Computed values

Task: estimate the r2SCAN result for Y2Pt3AuSi4 in P-4m2.
Answer: shear modulus μ 54.7 GPa, Young's modulus E 147 GPa, Poisson ratio (ν) 0.35, mass per unit volume 10.2 g cm⁻³, bulk modulus (K) 159 GPa and Ranganathan–Ostoja-Starzewski anisotropy index 0.34

Q: What does r²SCAN with spin–orbit coupling give for RbCeScSe5 in Cmcm?
A: The valence-band spin splitting is 0.00 meV, the valence-band spin-splitting constant is 0.00 eV Å, the spin-orbit-induced spin splitting in the conduction band is 0.00 meV and the spin-splitting coefficient α_CB is 0.00 eV Å.

Task: estimate the r2SCAN result for MgCo6As3P in Amm2.
Answer: formation energy from the elements -0.26 eV/atom

Task: estimate the r2SCAN result for Ti2VNi9 in P4/mmm.
Answer: plasma frequency 2.55 eV, root mean square (RMS) electron velocity on the Fermi surface 2.97 ×10⁵ m/s, product of resistivity and mean free path 28.2 ×10⁻¹⁶ Ω m², lowest plasma frequency ω_p 2.23 eV, Drude plasma energy (maximum over directions) 2.70 eV and resistivity scaling figure of merit ρλ for the best axis 24.0 ×10⁻¹⁶ Ω m²

Task: estimate the r²SCAN+rVV10 result for C13H18O2 in P-1.
Answer: mean Bader charge on carbon atoms 0.15 e, mean Bader charge on hydrogen atoms 0.02 e and mean Bader charge on oxygen atoms -1.19 e

Q: What does r²SCAN shifted to the HSE06 gap give for Ca4SiN4 in P21/c?
A: The calculated optical absorption onset relative to E_g is 0.38 eV, the absorption threshold for vertical transitions at α = 10 μm⁻¹ is 3.33 eV, the direct contribution to the absorption coefficient at 589 nm is 0.00 per μm and the ideal PCE at 0.5 μm absorber thickness (direct transitions only) is 6.8 %.

Task: estimate the r2SCAN result for ScNi3P2 in C2/m.
Answer: ε′(633 nm) 3.2 and Im(ε) at 633 nm 18

Task: estimate the r²SCAN+U result for Li4CrW2SbO12 in P1.
Answer: VB1–VB2 splitting in the spin channel of the VBM 0.20 eV

Task: estimate the r2SCAN result for Sc3AgGa2 in P4/mmm.
Answer: absorption cross section per particle volume (C_abs/V) for a small sphere immersed in water, 400 to 700 nm 16 μm²/μm³ and absorption cross section per particle volume (C_abs/V) for a small sphere immersed in water, 700 to 1350 nm 4.5 μm²/μm³

Task: estimate the r²SCAN shifted to the HSE06 gap result for mullite-type Bi2Ga2Al2O9.
Answer: absorption threshold for vertical transitions at α = 1 μm⁻¹ 4.50 eV, calculated optical absorption onset relative to E_g 0.45 eV, absorption threshold for vertical transitions at α = 10 μm⁻¹ 4.97 eV, direct contribution to the absorption coefficient at 589 nm 0.00 per μm and ideal PCE at 0.5 μm absorber thickness (direct transitions only) 0.0 %

Q: What does r2SCAN give for Mg3RhIn4 in I4/mmm?
A: The spectral position of the reflectivity minimum is 480 nm and the minimum reflectance of the dip is 65 %.

Q: What does r2SCAN give for BaMgAuZn2 in Imm2 (remark: metallic, and in good metals electrons carry most of the heat)?
A: The bulk-to-shear modulus ratio is 3.42, the longitudinal speed of sound is 3.11 km/s, the transverse sound velocity is 1.42 km/s, the average elastic wave velocity v_m is 1.61 km/s, the Debye temperature θ_D is 167 K and the κ_L,min is 0.40 W/(m K).